DFT results

sapphire (alumina), Si_Al–Vac_O, spin-1/2 center with charge 0 and roughly C1 symmetry by HSE (remark: this charge is never the stable one) => combined contribution of all aluminum atoms to the net spin magnetisation 0.42 electrons, combined contribution of all oxygen atoms to the net spin magnetisation 0.33 electrons, combined contribution of all silicon atoms to the net spin magnetisation 0.25 electrons